Calculated properties

With PET-OMAD-S (machine-learned potential), we obtain for NaPbSb in P63mc a c44 of 18.60 GPa, an isotropic Poisson ratio (VRH) of 0.257, a speed of sound (longitudinal, polycrystalline) of 2.592 km/s, a transverse wave speed c_T in a polycrystalline solid of 1.482 km/s and an elastic Debye temperature θ_D of 155.5 K.

With PET-OMat-S (machine-learned potential), we obtain for tetragonal Ti5Mo4Ni in P4/mmm, #123 a c44 of 6.87 GPa, an isotropic Poisson ratio (VRH) of 0.452, a speed of sound (longitudinal, polycrystalline) of 4.988 km/s, a transverse wave speed c_T in a polycrystalline solid of 1.470 km/s and an elastic Debye temperature θ_D of 200.6 K.

Calculations on rhombohedral AlB4Sb3As2 in R3m, #160 with PET-MAD-S 1.6 (machine-learned potential) yield a c44 of 55.68 GPa, an isotropic Poisson ratio (VRH) of 0.237, a Vickers hardness (empirical model) of 8.893 GPa, a speed of sound (longitudinal, polycrystalline) of 5.627 km/s, a transverse wave speed c_T in a polycrystalline solid of 3.302 km/s and an elastic Debye temperature θ_D of 415.9 K.

Calculations on tetragonal NaNi2AlSe4 in I-42m, #121 with PET-OMat-S (machine-learned potential) yield a c44 of 11.22 GPa, an isotropic Poisson ratio (VRH) of 0.358, a speed of sound (longitudinal, polycrystalline) of 3.924 km/s, a transverse wave speed c_T in a polycrystalline solid of 1.847 km/s and an elastic Debye temperature θ_D of 222.3 K.

With MACE-MPA-0 (machine-learned potential), we obtain for CoPtCu3Al3 in P4mm a c44 of 101.3 GPa and an isotropic Poisson ratio (VRH) of 0.358.

Calculations on GaGe in F-43m (on the lattice of SnGe) with DFT-r2SCAN yield a c44 of 11.74 GPa, an isotropic Poisson ratio (VRH) of 0.300, a speed of sound (longitudinal, polycrystalline) of 2.569 km/s, a transverse wave speed c_T in a polycrystalline solid of 1.373 km/s and an elastic Debye temperature θ_D of 149.1 K.

Calculations on rhombohedral Hf3Te2Se in R32, #155 with PET-OMat-S (machine-learned potential) yield a c44 of 111.4 GPa, an isotropic Poisson ratio (VRH) of 0.246, a speed of sound (longitudinal, polycrystalline) of 4.441 km/s, a transverse wave speed c_T in a polycrystalline solid of 2.578 km/s and an elastic Debye temperature θ_D of 302.6 K.

Calculations on tetragonal In4AlP3Bi2 in I-4m2, #119 with MACE-MPA-0 (machine-learned potential) yield a c44 of 27.28 GPa, an isotropic Poisson ratio (VRH) of 0.335, a speed of sound (longitudinal, polycrystalline) of 3.872 km/s, a transverse wave speed c_T in a polycrystalline solid of 1.930 km/s and an elastic Debye temperature θ_D of 207.4 K.

Calculations on tetragonal Y4PtNi3 in I4/mmm, #139 with SevenNet-l3i5 (machine-learned potential) yield a c44 of 12.34 GPa, an isotropic Poisson ratio (VRH) of 0.397, a speed of sound (longitudinal, polycrystalline) of 3.846 km/s, a transverse wave speed c_T in a polycrystalline solid of 1.592 km/s and an elastic Debye temperature θ_D of 196.8 K.

With SevenNet-l3i5 (machine-learned potential), we obtain for rhombohedral Zr2V2C3N in R-3m, #166 a c44 of 164.0 GPa, an isotropic Poisson ratio (VRH) of 0.267, a speed of sound (longitudinal, polycrystalline) of 8.249 km/s, a transverse wave speed c_T in a polycrystalline solid of 4.654 km/s and an elastic Debye temperature θ_D of 694.5 K.

Calculations on PbGe3 in R3m with PET-OMAD-S (machine-learned potential) yield a c44 of 18.79 GPa, an isotropic Poisson ratio (VRH) of 0.309, a speed of sound (longitudinal, polycrystalline) of 3.437 km/s, a transverse wave speed c_T in a polycrystalline solid of 1.807 km/s and an elastic Debye temperature θ_D of 200.3 K.

With MACE-MPA-0 (machine-learned potential), we obtain for InAl4As4Sb in R3m a c44 of 23.84 GPa, an isotropic Poisson ratio (VRH) of 0.314, a Vickers hardness (empirical model) of 4.120 GPa, a speed of sound (longitudinal, polycrystalline) of 4.913 km/s, a transverse wave speed c_T in a polycrystalline solid of 2.558 km/s and an elastic Debye temperature θ_D of 288.9 K.

Calculations on cubic Li2CuIn in F-43m, #216 with DFT-PBEsol yield a c44 of 47.36 GPa, an isotropic Poisson ratio (VRH) of 0.278, a speed of sound (longitudinal, polycrystalline) of 4.187 km/s, a transverse wave speed c_T in a polycrystalline solid of 2.322 km/s and an elastic Debye temperature θ_D of 310.6 K.

Calculations on rhombohedral K2InBiI6 in R3, #146 with MACE-MPA-0 (machine-learned potential) yield a c44 of 5.56 GPa, an isotropic Poisson ratio (VRH) of 0.356, a speed of sound (longitudinal, polycrystalline) of 2.143 km/s, a transverse wave speed c_T in a polycrystalline solid of 1.013 km/s and an elastic Debye temperature θ_D of 92.43 K.

Calculations on tetragonal Sb2InSn in P4/mmm, #123 with PET-OMAD-S (machine-learned potential) yield a c44 of 12.33 GPa, an isotropic Poisson ratio (VRH) of 0.320, a speed of sound (longitudinal, polycrystalline) of 3.412 km/s, a transverse wave speed c_T in a polycrystalline solid of 1.757 km/s and an elastic Debye temperature θ_D of 193.4 K.

With EAM (force field), we obtain for tetragonal TiFePt2 in I4/mmm, #139 a c44 of 90.77 GPa, an isotropic Poisson ratio (VRH) of 0.371, a speed of sound (longitudinal, polycrystalline) of 4.618 km/s, a transverse wave speed c_T in a polycrystalline solid of 2.092 km/s and an elastic Debye temperature θ_D of 288.9 K.